compound	space group	method	remark	enthalpy of formation [eV per atom]	observed
Ta2O5	C2/m	HSE06	doubtful: it includes the strain energy of another functional's geometry	-2.85	Ta2O5 (phase not stated): formation enthalpy -486 kcal/mol (298 K)
Rb₂Ag₂TiSe₄	C222	LDA	doubtful: it includes the strain energy of another functional's geometry	-0.90	-
Sn2GeSe2S	Cm	HSE06	-	-0.30	-
KNaMg₂As₂	P4mm	optB88-vdW	-	-0.77	-
Ta₄CN	C2/m	revTPSS	doubtful: it includes the strain energy of another functional's geometry	-0.79	-
Mo₃Rh₂Ni	P6̄m2	SevenNet-0 (machine-learned potential)	-	-0.10	-
Zr₆C₅	C2/m	PET-OMAD-S (machine-learned potential)	-	-0.92	-
SrMgOTe	P63mc	HSE06	-	-2.01	-
Hg₂Zn₂Se₃Te	Pm	PET-OMAD-S (machine-learned potential)	-	-0.36	-
YSbO₂F₂	P4̄m2	optB88-vdW	-	-2.99	-
Zn₄SnTe₅	I4/mmm	optB86b-vdW	doubtful: it includes the strain energy of another functional's geometry	-0.18	-
ScSnIO₆	P312	RPA@r²SCAN	-	-1.49	-
MgTeO4	I-4	PBEsol	doubtful: two programs disagree under PBEsol	-1.36	-
TiBiSe₂	P6̄m2	PET-OMat-S (machine-learned potential)	-	-0.77	-
ordered TiCd₀.₇₅Hg₀.₂₅	I4/mmm	PBEsol	-	-0.05	-
SnPtS₃Te	P3m1	r²SCAN	doubtful: it includes the strain energy of another functional's geometry	-0.44	-
Pb₅Hg₂S₆Se	Imm2	HSE06	-	-0.32	-
Mg₂NiAg	P4/mmm	SevenNet-0 (machine-learned potential)	-	-0.23	-
LiBa₂CuP₂	P6̄m2	LDA	doubtful: it includes the strain energy of another functional's geometry	-0.84	-
PbVAsO₆	P312	PBEsol	-	-1.71	-
GaAl₂P₂N	Imm2	r²SCAN	-	-0.61	-
La2LiCuZn4	Amm2	vdW-DF2	-	-0.33	-
MgNi₂In	P6₃/mmc	MS-PBEl	-	-0.15	-
CoNiSn₄	P4/mmm	HSE06	-	-0.05	-